Relaxed structures from a DFT study of the reaction O-SiHCl2* + N2O → O-SiCl2(OH)* + N2 (oxidant's insertion; following O-H* + SiHCl3 → O-SiHCl2* + HCl; the grafted Si is bonded to one O of the surface) on α-cristobalite SiO2(101) with 4.9 single silanols per nm²

They can include metastable forms, forms that only their symmetry keeps from distorting, and reference structures, such as a clean host or a free molecule. Many lattices were held, and may come from another functional. Learned potentials proposed many of the starting structures, and made any amorphous part.

A slab (2 Cl, 16 H, 2 N, 65 O and 33 Si atoms), relaxed in r2SCAN+rVV10 with the first 40 atoms held:
118
Lattice="12.8567 0 0 -2.0524 12.6918 0 0 0 27.5" pbc="T T F"
H 7.08 2.814 6
H 3.353 5.987 6
H -0.375 9.16 6
H 8.755 12.333 6
H 1.73 0.184 6.474
H 10.859 3.357 6.474
H 7.132 6.53 6.474
H 3.405 9.703 6.474
O 5.86 1.102 7.332
O 2.133 4.275 7.332
O 11.262 7.448 7.332
O 7.535 10.621 7.332
Si 6.589 2.542 7.355
Si 2.862 5.715 7.355
Si -0.866 8.888 7.355
Si 8.264 12.061 7.355
Si 2.254 0.294 7.843
O 9.266 0.518 7.774
Si 11.383 3.467 7.843
O 5.539 3.691 7.774
Si 7.656 6.64 7.843
O 1.812 6.864 7.774
Si 3.929 9.813 7.843
O 10.942 10.037 7.774
O 0 2.816 7.898
O 9.129 5.989 7.898
O 5.402 9.162 7.898
O 1.675 12.335 7.898
Si 5.232 0.017 8.345
O 2.383 1.84 8.29
Si 1.505 3.19 8.345
O 11.512 5.013 8.29
Si 10.634 6.363 8.345
O 7.785 8.186 8.29
Si 6.907 9.536 8.345
O 4.058 11.358 8.29
O 7.806 2.577 8.414
O 4.078 5.75 8.414
O 0.351 8.923 8.414
O 9.48 12.096 8.414
Si 9.109 1.721 8.848
Si 10.777 11.239 8.848
O 10.409 2.678 8.866
Si 5.376 4.89 8.853
O 6.68 5.846 8.867
Si 1.649 8.066 8.854
O 2.954 9.021 8.869
O -0.771 12.189 8.868
O 5.272 0.64 9.833
O 1.553 3.846 9.816
O 10.652 7.003 9.827
O 6.907 10.156 9.838
O 8.945 1.129 10.343
O 5.165 4.297 10.341
O 10.548 10.669 10.339
O 1.444 7.509 10.359
O 0.159 2.132 11.209
Si 4.642 0.392 11.292
Si 0.903 3.57 11.261
O 9.211 5.363 11.274
Si 10.011 6.771 11.289
O 5.493 8.517 11.338
Si 6.303 9.919 11.314
O 1.835 11.652 11.298
O 3.601 1.576 11.631
O -0.142 4.746 11.612
O 9.015 7.987 11.644
O 5.293 11.134 11.679
Si -1.754 10.852 11.847
Si 9.476 1.369 11.854
Si 5.689 4.482 11.864
Si 1.947 7.656 11.891
O 7.16 3.846 12.035
O -0.287 10.184 11.962
O 10.941 0.744 12.096
O 3.423 7.035 12.068
O 9.58 2.936 12.213
O 5.815 6.046 12.244
O -1.584 12.411 12.242
O 5.816 0.441 12.407
Si 12.492 1.101 12.352
O 2.069 3.597 12.382
Si 8.682 4.276 12.356
O 11.196 6.758 12.389
Si 4.963 7.404 12.396
O 2.066 9.21 12.351
O 7.49 9.954 12.403
Si 1.223 10.589 12.351
O 8.434 0.604 12.831
Si 3.376 2.722 12.757
O 4.66 3.699 12.839
Si -0.365 5.868 12.763
O 0.919 6.855 12.847
Si 8.817 9.111 12.804
Si 5.11 12.312 12.765
O 10.096 10.101 12.855
O -0.148 1.794 13.811
O 1.336 11.336 13.803
O 8.761 4.864 13.864
O 5.223 7.907 13.917
H 0.76 1.783 14.149
O 3.009 2.013 14.18
H 9.63 5.096 14.216
O -0.694 5.152 14.182
O 4.918 11.643 14.233
H 3.4 1.147 14.343
H -0.457 4.222 14.282
O 8.666 8.461 14.273
H 4.682 8.61 14.295
H 7.846 7.991 14.461
H 1.203 10.788 14.583
O 7.114 2.11 15.091
N 8.26 2.196 15.378
N 9.351 2.275 15.649
H 5.158 0.007 15.728
Si 4.181 11.707 15.656
Cl 3.356 9.852 16.002
Cl 5.537 12.056 17.12

A slab (2 Cl, 16 H, 2 N, 65 O and 33 Si atoms), relaxed in r2SCAN+rVV10 with the first 40 atoms held:
118
Lattice="12.8567 0 0 -2.0524 12.6918 0 0 0 27.5" pbc="T T F"
H 7.08 2.814 6
H 3.353 5.987 6
H -0.375 9.16 6
H 8.755 12.333 6
H 1.73 0.184 6.474
H 10.859 3.357 6.474
H 7.132 6.53 6.474
H 3.405 9.703 6.474
O 5.86 1.102 7.332
O 2.133 4.275 7.332
O 11.262 7.448 7.332
O 7.535 10.621 7.332
Si 6.589 2.542 7.355
Si 2.862 5.715 7.355
Si -0.866 8.888 7.355
Si 8.264 12.061 7.355
Si 2.254 0.294 7.843
O 9.266 0.518 7.774
Si 11.383 3.467 7.843
O 5.539 3.691 7.774
Si 7.656 6.64 7.843
O 1.812 6.864 7.774
Si 3.929 9.813 7.843
O 10.942 10.037 7.774
O 0 2.816 7.898
O 9.129 5.989 7.898
O 5.402 9.162 7.898
O 1.675 12.335 7.898
Si 5.232 0.017 8.345
O 2.383 1.84 8.29
Si 1.505 3.19 8.345
O 11.512 5.013 8.29
Si 10.634 6.363 8.345
O 7.785 8.186 8.29
Si 6.907 9.536 8.345
O 4.058 11.358 8.29
O 7.806 2.577 8.414
O 4.078 5.75 8.414
O 0.351 8.923 8.414
O 9.48 12.096 8.414
Si 9.109 1.72 8.849
Si 10.778 11.239 8.848
O 10.409 2.678 8.866
Si 5.376 4.89 8.852
O 6.678 5.847 8.868
Si 1.65 8.067 8.854
O 2.955 9.02 8.868
O -0.771 12.19 8.867
O 5.271 0.643 9.832
O 1.548 3.844 9.818
O 10.641 7.006 9.827
O 6.915 10.154 9.837
O 8.951 1.127 10.344
O 5.172 4.289 10.338
O 10.552 10.669 10.341
O 1.444 7.522 10.364
O 0.119 2.156 11.212
Si 4.626 0.396 11.284
Si 0.886 3.582 11.259
O 9.182 5.384 11.276
Si 9.992 6.785 11.289
O 5.483 8.531 11.34
Si 6.295 9.932 11.307
O 1.805 11.663 11.278
O 3.594 1.59 11.62
O -0.143 4.774 11.604
O 9.006 8.011 11.647
O 5.287 11.158 11.637
Si 9.458 1.386 11.862
Si 5.683 4.489 11.863
Si 1.936 7.678 11.898
Si 11.095 10.867 11.851
O -0.295 10.207 11.99
O 10.919 0.757 12.137
O 7.15 3.856 12.068
O 3.41 7.052 12.088
O 9.575 2.957 12.19
O 5.807 6.058 12.217
O -1.6 12.431 12.229
O 5.793 0.434 12.408
Si 12.475 1.116 12.357
O 2.048 3.595 12.386
Si 8.677 4.292 12.367
O 11.177 6.771 12.39
Si 4.955 7.413 12.392
O 2.062 9.232 12.361
O 7.471 9.974 12.409
Si 1.219 10.613 12.362
Si 5.096 12.316 12.743
O 8.4 0.631 12.828
Si 3.364 2.729 12.751
O 4.641 3.716 12.837
Si -0.378 5.891 12.757
Si 8.802 9.134 12.807
O 0.902 6.882 12.852
O 10.078 10.127 12.858
O -0.135 1.802 13.818
O 1.35 11.369 13.804
O 8.785 4.887 13.867
O 5.226 7.916 13.913
H 0.783 1.789 14.129
O 3.004 2.011 14.172
H 9.665 5.073 14.218
O -0.706 5.163 14.174
O 4.913 11.61 14.189
H 3.398 1.145 14.33
H -0.413 4.25 14.276
O 8.645 8.491 14.279
H 4.552 8.426 14.374
H 7.8 8.071 14.479
H 1.546 10.823 14.573
N 9.878 1.877 15.346
Si 4.801 11.276 15.733
N 10.193 1.01 15.941
Cl 3.376 9.79 15.952
Cl 6.527 10.522 16.458
O 4.316 12.597 16.52
H 4.331 12.608 17.48

A slab (2 Cl, 16 H, 2 N, 65 O and 33 Si atoms), relaxed in r2SCAN+rVV10 with the first 40 atoms held:
118
Lattice="12.8567 0 0 -2.0524 12.6918 0 0 0 27.5" pbc="T T F"
H 7.08 2.814 6
H 3.353 5.987 6
H -0.375 9.16 6
H 8.755 12.333 6
H 1.73 0.184 6.474
H 10.859 3.357 6.474
H 7.132 6.53 6.474
H 3.405 9.703 6.474
O 5.86 1.102 7.332
O 2.133 4.275 7.332
O 11.262 7.448 7.332
O 7.535 10.621 7.332
Si 6.589 2.542 7.355
Si 2.862 5.715 7.355
Si -0.866 8.888 7.355
Si 8.264 12.061 7.355
Si 2.254 0.294 7.843
O 9.266 0.518 7.774
Si 11.383 3.467 7.843
O 5.539 3.691 7.774
Si 7.656 6.64 7.843
O 1.812 6.864 7.774
Si 3.929 9.813 7.843
O 10.942 10.037 7.774
O 0 2.816 7.898
O 9.129 5.989 7.898
O 5.402 9.162 7.898
O 1.675 12.335 7.898
Si 5.232 0.017 8.345
O 2.383 1.84 8.29
Si 1.505 3.19 8.345
O 11.512 5.013 8.29
Si 10.634 6.363 8.345
O 7.785 8.186 8.29
Si 6.907 9.536 8.345
O 4.058 11.358 8.29
O 7.806 2.577 8.414
O 4.078 5.75 8.414
O 0.351 8.923 8.414
O 9.48 12.096 8.414
Si 9.108 1.719 8.849
Si 10.78 11.241 8.845
O 10.407 2.677 8.865
Si 5.377 4.891 8.855
O 6.68 5.848 8.866
Si 1.647 8.066 8.852
O 2.955 9.016 8.868
O -0.772 12.193 8.866
O 5.271 0.643 9.831
O 1.549 3.846 9.817
O 10.648 6.998 9.83
O 6.925 10.144 9.844
O 8.939 1.12 10.339
O 1.403 7.508 10.349
O 10.57 10.667 10.337
O 5.187 4.308 10.352
O 0.117 2.151 11.2
Si 4.631 0.379 11.284
Si 0.887 3.574 11.256
O 9.19 5.372 11.284
Si 10 6.774 11.289
O 5.472 8.514 11.308
Si 6.288 9.911 11.308
O 1.816 11.642 11.267
O 3.591 1.568 11.62
O -0.148 4.763 11.604
O 9.016 8 11.647
O 5.292 11.141 11.642
Si -1.74 10.875 11.844
Si 9.455 1.361 11.855
Si 5.677 4.493 11.887
Si 1.935 7.656 11.87
O 3.403 7.003 11.98
O -0.28 10.212 12.007
O 10.922 0.734 12.103
O 7.152 3.876 12.105
O 9.573 2.932 12.187
O -1.584 12.438 12.225
Si 12.47 1.112 12.344
O 5.781 6.054 12.29
O 2.077 9.206 12.322
O 5.8 0.42 12.404
O 2.048 3.582 12.383
Si 8.691 4.275 12.372
O 11.179 6.769 12.4
Si 4.917 7.418 12.368
O 7.454 9.931 12.431
Si 1.247 10.591 12.365
O 8.408 0.607 12.829
Si 3.359 2.706 12.751
O 4.637 3.693 12.839
Si -0.372 5.882 12.754
O 0.912 6.863 12.845
Si 8.81 9.134 12.791
O 10.079 10.138 12.834
Si 5.096 12.295 12.756
O -0.165 1.801 13.806
O 5.02 8.082 13.842
O 1.382 11.312 13.819
O 8.87 4.855 13.879
H 0.743 1.765 14.145
O 2.993 1.992 14.171
H 9.778 4.938 14.202
O -0.726 5.161 14.171
O 4.891 11.617 14.205
H 3.367 1.115 14.326
H -0.389 4.268 14.31
O 8.594 8.493 14.266
H 5.391 7.533 14.544
H 1.886 10.855 14.506
H 9.375 8.157 14.715
H 6.21 9.912 15.597
Si 5.142 10.912 15.618
N 6.589 6.331 15.703
N 7.669 6.378 16.019
Cl 3.382 10.015 16.187
O 8.796 6.425 16.361
Cl 5.589 12.33 17.006

A slab (2 Cl, 16 H, 2 N, 65 O and 33 Si atoms), relaxed in r2SCAN+rVV10 with the first 40 atoms held:
118
Lattice="12.8567 0 0 -2.0524 12.6918 0 0 0 27.5" pbc="T T F"
H 7.08 2.814 6
H 3.353 5.987 6
H -0.375 9.16 6
H 8.755 12.333 6
H 1.73 0.184 6.474
H 10.859 3.357 6.474
H 7.132 6.53 6.474
H 3.405 9.703 6.474
O 5.86 1.102 7.332
O 2.133 4.275 7.332
O 11.262 7.448 7.332
O 7.535 10.621 7.332
Si 6.589 2.542 7.355
Si 2.862 5.715 7.355
Si -0.866 8.888 7.355
Si 8.264 12.061 7.355
Si 2.254 0.294 7.843
O 9.266 0.518 7.774
Si 11.383 3.467 7.843
O 5.539 3.691 7.774
Si 7.656 6.64 7.843
O 1.812 6.864 7.774
Si 3.929 9.813 7.843
O 10.942 10.037 7.774
O 0 2.816 7.898
O 9.129 5.989 7.898
O 5.402 9.162 7.898
O 1.675 12.335 7.898
Si 5.232 0.017 8.345
O 2.383 1.84 8.29
Si 1.505 3.19 8.345
O 11.512 5.013 8.29
Si 10.634 6.363 8.345
O 7.785 8.186 8.29
Si 6.907 9.536 8.345
O 4.058 11.358 8.29
O 7.806 2.577 8.414
O 4.078 5.75 8.414
O 0.351 8.923 8.414
O 9.48 12.096 8.414
Si 10.778 11.238 8.85
Si 9.109 1.722 8.85
O 10.41 2.677 8.865
Si 5.377 4.892 8.856
O 6.68 5.848 8.865
Si 1.646 8.064 8.853
O 2.954 9.016 8.868
O -0.772 12.19 8.867
O 5.25 0.63 9.84
O 1.539 3.845 9.815
O 10.69 7.012 9.815
O 6.919 10.143 9.849
O 1.406 7.491 10.343
O 10.548 10.666 10.34
O 8.941 1.16 10.356
O 5.19 4.315 10.355
O 0.145 2.124 11.214
O 9.197 5.346 11.183
Si 10.001 6.751 11.242
Si 4.608 0.385 11.299
Si 0.881 3.567 11.254
O 5.457 8.518 11.317
Si 6.291 9.904 11.316
O 1.772 11.66 11.296
O 3.594 1.592 11.646
O -0.176 4.738 11.596
O 8.99 7.963 11.561
O 5.315 11.141 11.685
Si 9.448 1.4 11.877
Si 5.672 4.525 11.89
Si 1.91 7.644 11.874
Si 11.072 10.843 11.861
O 3.377 6.995 12.02
O -0.319 10.189 12.01
O 10.911 0.774 12.128
O 7.153 3.922 12.119
O 9.56 2.966 12.252
Si 8.694 4.326 12.345
O 5.77 6.087 12.28
O 2.039 9.199 12.307
O -1.638 12.401 12.264
O 5.79 0.411 12.407
Si 12.47 1.106 12.367
O 2.047 3.615 12.372
O 11.145 6.74 12.385
Si 4.885 7.437 12.389
Si 1.206 10.582 12.369
O 7.446 9.872 12.451
Si -0.402 5.861 12.744
O 8.391 0.644 12.839
Si 3.353 2.746 12.762
O 4.643 3.718 12.846
O 0.875 6.849 12.835
Si 8.799 9.034 12.764
O 10.035 10.076 12.834
Si 5.096 12.312 12.771
O -0.146 1.807 13.82
O 8.914 5.054 13.791
O 1.363 11.293 13.824
O 4.896 8.038 13.89
H 0.767 1.775 14.148
H 9.814 5.003 14.148
H 8.71 7.286 14.149
O 2.944 2.081 14.19
O -0.764 5.133 14.156
O 8.635 8.25 14.174
H 5.581 8.654 14.173
O 4.937 11.642 14.244
H -0.416 4.243 14.295
H 3.495 1.367 14.534
H 1.598 10.747 14.582
O 6.57 9.474 15.844
Si 4.492 11.889 15.767
Cl 5.505 0.952 15.929
N 6.988 8.534 16.434
Cl 3.278 10.355 16.361
H 5.633 11.963 16.677
N 7.389 7.645 16.994

A slab (2 Cl, 16 H, 2 N, 65 O and 33 Si atoms), relaxed in r2SCAN+rVV10 with the first 40 atoms held:
118
Lattice="12.8567 0 0 -2.0524 12.6918 0 0 0 27.5" pbc="T T F"
H 7.08 2.814 6
H 3.353 5.987 6
H -0.375 9.16 6
H 8.755 12.333 6
H 1.73 0.184 6.474
H 10.859 3.357 6.474
H 7.132 6.53 6.474
H 3.405 9.703 6.474
O 5.86 1.102 7.332
O 2.133 4.275 7.332
O 11.262 7.448 7.332
O 7.535 10.621 7.332
Si 6.589 2.542 7.355
Si 2.862 5.715 7.355
Si -0.866 8.888 7.355
Si 8.264 12.061 7.355
Si 2.254 0.294 7.843
O 9.266 0.518 7.774
Si 11.383 3.467 7.843
O 5.539 3.691 7.774
Si 7.656 6.64 7.843
O 1.812 6.864 7.774
Si 3.929 9.813 7.843
O 10.942 10.037 7.774
O 0 2.816 7.898
O 9.129 5.989 7.898
O 5.402 9.162 7.898
O 1.675 12.335 7.898
Si 5.232 0.017 8.345
O 2.383 1.84 8.29
Si 1.505 3.19 8.345
O 11.512 5.013 8.29
Si 10.634 6.363 8.345
O 7.785 8.186 8.29
Si 6.907 9.536 8.345
O 4.058 11.358 8.29
O 7.806 2.577 8.414
O 4.078 5.75 8.414
O 0.351 8.923 8.414
O 9.48 12.096 8.414
Si 9.109 1.721 8.849
Si 10.778 11.239 8.848
O 10.409 2.678 8.864
Si 5.376 4.889 8.853
O 6.678 5.846 8.867
Si 1.65 8.067 8.854
O 2.955 9.019 8.868
O -0.772 12.19 8.867
O 5.276 0.64 9.832
O 1.551 3.844 9.817
O 10.648 7 9.829
O 6.907 10.153 9.84
O 8.946 1.134 10.343
O 5.166 4.287 10.337
O 10.555 10.666 10.338
O 1.439 7.52 10.362
O 0.13 2.146 11.208
Si 4.628 0.381 11.28
Si 0.892 3.575 11.259
O 9.189 5.367 11.272
Si 9.997 6.77 11.287
O 5.496 8.502 11.327
Si 6.294 9.911 11.312
O 1.805 11.648 11.261
O 3.589 1.571 11.61
O -0.141 4.761 11.606
O 9.009 7.995 11.639
O 5.279 11.124 11.672
Si 9.456 1.379 11.862
Si 5.679 4.474 11.864
Si 1.933 7.672 11.896
Si 11.096 10.86 11.85
O -0.294 10.199 11.99
O 10.92 0.743 12.113
O 7.15 3.844 12.055
O 3.405 7.041 12.078
O 9.575 2.946 12.212
O 5.797 6.041 12.23
O -1.599 12.424 12.232
Si 12.471 1.107 12.345
O 5.789 0.413 12.408
O 2.055 3.585 12.384
Si 8.673 4.282 12.366
O 11.177 6.753 12.394
Si 4.949 7.401 12.387
O 2.06 9.224 12.363
O 7.473 9.95 12.413
Si 1.221 10.607 12.356
Si 3.363 2.705 12.748
O 8.396 0.619 12.817
O 4.643 3.69 12.835
Si -0.375 5.876 12.761
O 0.9 6.874 12.849
Si 8.808 9.114 12.802
O 10.077 10.116 12.85
Si 5.094 12.303 12.758
O -0.161 1.791 13.813
O 1.358 11.382 13.788
O 8.76 4.889 13.864
O 5.212 7.935 13.899
H 0.754 1.778 14.135
O 3.004 1.972 14.161
O -0.688 5.15 14.18
H 9.627 5.141 14.205
O 4.912 11.653 14.229
H 3.324 1.066 14.263
H -0.451 4.219 14.265
O 8.67 8.463 14.272
H 4.502 8.352 14.398
H 7.824 8.053 14.489
H 1.529 10.847 14.57
O 10.146 0.529 15.337
N 9.053 12.561 15.54
N 9.968 11.928 15.73
Si 4.902 11.205 15.756
Cl 3.382 9.816 15.986
Cl 6.629 10.285 16.275
H 4.616 12.314 16.666

A slab (2 Cl, 16 H, 2 N, 65 O and 33 Si atoms), relaxed in r2SCAN+rVV10 with the first 40 atoms held:
118
Lattice="12.8567 0 0 -2.0524 12.6918 0 0 0 27.5" pbc="T T F"
H 7.08 2.814 6
H 3.353 5.987 6
H -0.375 9.16 6
H 8.755 12.333 6
H 1.73 0.184 6.474
H 10.859 3.357 6.474
H 7.132 6.53 6.474
H 3.405 9.703 6.474
O 5.86 1.102 7.332
O 2.133 4.275 7.332
O 11.262 7.448 7.332
O 7.535 10.621 7.332
Si 6.589 2.542 7.355
Si 2.862 5.715 7.355
Si -0.866 8.888 7.355
Si 8.264 12.061 7.355
Si 2.254 0.294 7.843
O 9.266 0.518 7.774
Si 11.383 3.467 7.843
O 5.539 3.691 7.774
Si 7.656 6.64 7.843
O 1.812 6.864 7.774
Si 3.929 9.813 7.843
O 10.942 10.037 7.774
O 0 2.816 7.898
O 9.129 5.989 7.898
O 5.402 9.162 7.898
O 1.675 12.335 7.898
Si 5.232 0.017 8.345
O 2.383 1.84 8.29
Si 1.505 3.19 8.345
O 11.512 5.013 8.29
Si 10.634 6.363 8.345
O 7.785 8.186 8.29
Si 6.907 9.536 8.345
O 4.058 11.358 8.29
O 7.806 2.577 8.414
O 4.078 5.75 8.414
O 0.351 8.923 8.414
O 9.48 12.096 8.414
Si 9.109 1.722 8.848
Si 5.374 4.891 8.849
O 10.41 2.678 8.866
O 6.68 5.844 8.867
Si 1.652 8.066 8.854
O 2.954 9.024 8.867
Si 10.777 11.237 8.851
O -0.773 12.189 8.868
O 5.26 0.64 9.836
O 1.535 3.838 9.821
O 10.678 6.998 9.826
O 6.919 10.169 9.831
O 5.146 4.295 10.332
O 10.54 10.66 10.34
O 8.947 1.15 10.352
O 1.469 7.497 10.353
O 0.131 2.147 11.245
O 9.178 5.379 11.238
Si 4.61 0.404 11.291
Si 0.885 3.582 11.269
Si 10.017 6.764 11.276
O 5.502 8.525 11.306
Si 6.294 9.934 11.299
O 1.759 11.689 11.279
O 3.602 1.617 11.633
O -0.15 4.768 11.618
O 9.017 7.986 11.603
O 5.297 11.16 11.65
Si 5.677 4.5 11.847
Si 9.446 1.398 11.87
Si 1.958 7.686 11.887
Si 11.078 10.841 11.856
O 7.147 3.855 12.007
O -0.311 10.189 11.991
O 3.431 7.067 12.106
O 10.906 0.775 12.152
O 9.558 2.964 12.247
O 5.82 6.065 12.207
O -1.632 12.404 12.24
Si 8.661 4.307 12.335
O 2.068 9.249 12.297
O 5.783 0.42 12.412
Si 12.47 1.102 12.375
O 2.054 3.616 12.387
O 11.172 6.751 12.406
Si 4.976 7.433 12.393
O 7.476 9.968 12.4
Si 1.206 10.611 12.354
O 8.385 0.649 12.837
Si 3.368 2.756 12.764
O 4.654 3.734 12.842
Si -0.359 5.894 12.772
O 0.905 6.904 12.829
Si 8.783 9.089 12.766
Si 5.09 12.313 12.756
O 10.06 10.08 12.858
O 8.799 5.005 13.799
O 1.341 11.332 13.806
O -0.146 1.759 13.851
O 5.153 8.013 13.895
H 0.77 1.734 14.169
O 2.99 2.077 14.194
O -0.617 5.199 14.212
H 6.058 8.132 14.212
O 8.438 8.355 14.176
O 4.947 11.621 14.216
H -0.317 4.292 14.332
H 8.8 7.471 14.313
H 3.542 1.352 14.513
H 9.3 4.516 14.462
H 1.563 10.784 14.567
O 10.3 0.283 15.426
N 10.129 1.448 15.394
N 9.965 2.564 15.367
Si 4.497 11.71 15.748
Cl 5.546 0.774 16.075
Cl 3.258 10.154 16.205
H 5.647 11.659 16.653

A slab (2 Cl, 16 H, 65 O and 33 Si atoms), relaxed in r2SCAN+rVV10 with the first 40 atoms held:
116
Lattice="12.8567 0 0 -2.0524 12.6918 0 0 0 27.5" pbc="T T F"
H 7.08 2.814 6
H 3.353 5.987 6
H -0.375 9.16 6
H 8.755 12.333 6
H 1.73 0.184 6.474
H 10.859 3.357 6.474
H 7.132 6.53 6.474
H 3.405 9.703 6.474
O 5.86 1.102 7.332
O 2.133 4.275 7.332
O 11.262 7.448 7.332
O 7.535 10.621 7.332
Si 6.589 2.542 7.355
Si 2.862 5.715 7.355
Si -0.866 8.888 7.355
Si 8.264 12.061 7.355
Si 2.254 0.294 7.843
O 9.266 0.518 7.774
Si 11.383 3.467 7.843
O 5.539 3.691 7.774
Si 7.656 6.64 7.843
O 1.812 6.864 7.774
Si 3.929 9.813 7.843
O 10.942 10.037 7.774
O 0 2.816 7.898
O 9.129 5.989 7.898
O 5.402 9.162 7.898
O 1.675 12.335 7.898
Si 5.232 0.017 8.345
O 2.383 1.84 8.29
Si 1.505 3.19 8.345
O 11.512 5.013 8.29
Si 10.634 6.363 8.345
O 7.785 8.186 8.29
Si 6.907 9.536 8.345
O 4.058 11.358 8.29
O 7.806 2.577 8.414
O 4.078 5.75 8.414
O 0.351 8.923 8.414
O 9.48 12.096 8.414
Si 9.11 1.722 8.847
O 10.409 2.679 8.864
Si 5.378 4.892 8.854
O 6.679 5.85 8.865
Si 1.648 8.065 8.851
O 2.955 9.018 8.869
Si 10.776 11.237 8.853
O -0.773 12.188 8.867
O 5.258 0.623 9.843
O 1.544 3.836 9.822
O 10.674 7.019 9.816
O 6.907 10.161 9.835
O 8.943 1.149 10.346
O 1.434 7.481 10.343
O 10.534 10.666 10.343
O 5.195 4.314 10.353
O 0.153 2.12 11.229
O 9.191 5.358 11.194
Si 4.61 0.385 11.302
Si 0.893 3.56 11.267
Si 9.995 6.763 11.25
O 5.469 8.537 11.323
Si 6.277 9.944 11.303
O 1.756 11.671 11.301
O 3.604 1.606 11.631
O -0.157 4.74 11.607
O 8.982 7.968 11.593
O 5.285 11.169 11.657
Si 9.454 1.396 11.863
Si 5.687 4.517 11.884
Si 1.917 7.661 11.876
Si 11.067 10.832 11.864
O -0.322 10.179 11.986
O 10.913 0.761 12.114
O 7.164 3.913 12.118
O 3.394 7.037 12.077
O 9.58 2.965 12.219
Si 8.708 4.317 12.345
O 5.797 6.088 12.26
O 2.05 9.217 12.29
O -1.637 12.389 12.271
O 5.773 0.412 12.431
Si 12.468 1.094 12.371
O 2.056 3.605 12.392
O 11.152 6.747 12.381
Si 4.922 7.436 12.378
O 7.456 9.956 12.405
Si 1.192 10.589 12.373
Si -0.394 5.871 12.744
O 8.385 0.662 12.82
Si 3.372 2.74 12.767
O 4.649 3.732 12.845
O 0.883 6.862 12.831
Si 8.762 9.071 12.763
O 10.045 10.054 12.849
Si 5.096 12.326 12.774
O -0.163 1.791 13.828
O 8.931 5.015 13.803
O 5.015 8.043 13.898
O 1.316 11.234 13.854
H 0.736 1.731 14.184
O 3.01 2.052 14.196
H 9.833 4.96 14.155
O -0.758 5.156 14.162
O 8.413 8.329 14.166
O 5 11.664 14.238
H -0.39 4.279 14.325
H 8.739 7.429 14.288
H 5.902 8.149 14.273
H 3.496 1.264 14.465
H 1.812 10.689 14.491
H 3.728 9.077 14.779
O 3.324 9.837 15.245
Si 4.381 11.025 15.568
Cl 3.338 12.437 16.582
Cl 5.92 10.324 16.682

A slab (2 Cl, 16 H, 65 O and 33 Si atoms), relaxed in r2SCAN+rVV10 with the first 40 atoms held:
116
Lattice="12.8567 0 0 -2.0524 12.6918 0 0 0 27.5" pbc="T T F"
H 7.08 2.814 6
H 3.353 5.987 6
H -0.375 9.16 6
H 8.755 12.333 6
H 1.73 0.184 6.474
H 10.859 3.357 6.474
H 7.132 6.53 6.474
H 3.405 9.703 6.474
O 5.86 1.102 7.332
O 2.133 4.275 7.332
O 11.262 7.448 7.332
O 7.535 10.621 7.332
Si 6.589 2.542 7.355
Si 2.862 5.715 7.355
Si -0.866 8.888 7.355
Si 8.264 12.061 7.355
Si 2.254 0.294 7.843
O 9.266 0.518 7.774
Si 11.383 3.467 7.843
O 5.539 3.691 7.774
Si 7.656 6.64 7.843
O 1.812 6.864 7.774
Si 3.929 9.813 7.843
O 10.942 10.037 7.774
O 0 2.816 7.898
O 9.129 5.989 7.898
O 5.402 9.162 7.898
O 1.675 12.335 7.898
Si 5.232 0.017 8.345
O 2.383 1.84 8.29
Si 1.505 3.19 8.345
O 11.512 5.013 8.29
Si 10.634 6.363 8.345
O 7.785 8.186 8.29
Si 6.907 9.536 8.345
O 4.058 11.358 8.29
O 7.806 2.577 8.414
O 4.078 5.75 8.414
O 0.351 8.923 8.414
O 9.48 12.096 8.414
Si 9.111 1.724 8.846
Si 10.778 11.238 8.849
O 10.41 2.681 8.863
Si 5.377 4.892 8.858
O 6.679 5.849 8.865
Si 1.643 8.063 8.85
O 2.954 9.013 8.871
O -0.772 12.189 8.868
O 1.55 3.838 9.819
O 10.67 7.029 9.814
O 6.91 10.125 9.85
O 5.282 0.611 9.852
O 8.959 1.155 10.346
O 1.363 7.488 10.331
O 10.551 10.667 10.342
O 5.199 4.312 10.357
O 0.174 2.1 11.212
O 9.216 5.351 11.189
Si 4.655 0.35 11.315
Si 0.91 3.541 11.263
Si 10.023 6.751 11.258
Si 6.311 9.919 11.333
O 1.829 11.62 11.3
O 5.518 8.521 11.438
O -0.151 4.703 11.621
O 9.006 7.945 11.646
O 3.625 1.548 11.651
O 5.333 11.161 11.669
Si 1.932 7.606 11.84
Si -1.738 10.837 11.848
Si 9.477 1.405 11.859
Si 5.694 4.51 11.891
O 3.402 6.952 11.867
O -0.277 10.168 11.962
O 10.933 0.757 12.109
O 7.18 3.908 12.1
O 9.605 2.972 12.225
Si 8.718 4.317 12.34
O 5.784 6.066 12.302
O 2.071 9.153 12.3
O -1.6 12.39 12.266
Si 12.49 1.087 12.364
O 2.081 3.572 12.379
O 11.193 6.735 12.373
Si 4.86 7.394 12.415
O 7.524 9.977 12.409
Si 1.246 10.538 12.351
O 5.8 0.362 12.467
O 8.399 0.685 12.812
Si 3.391 2.705 12.763
O 4.674 3.683 12.841
Si -0.368 5.843 12.752
O 0.927 6.808 12.831
Si 8.829 9.094 12.766
Si 5.144 12.308 12.792
O 10.115 10.06 12.85
O -0.14 1.783 13.821
O 8.926 5.031 13.794
O 1.374 11.241 13.817
O 4.666 7.892 13.924
H 0.768 1.75 14.16
O 3.012 2.023 14.194
H 9.825 4.981 14.154
O -0.749 5.145 14.173
O 8.555 8.416 14.232
H -0.395 4.264 14.341
H 8.632 7.454 14.295
O 5.1 11.636 14.268
H 3.473 1.21 14.429
H 5.282 8.461 14.423
H 1.435 10.664 14.582
H 7.2 9.163 15.065
O 6.314 9.509 15.318
Si 6.072 11.107 15.443
Cl 7.871 12.048 15.407
Cl 5.124 11.479 17.19
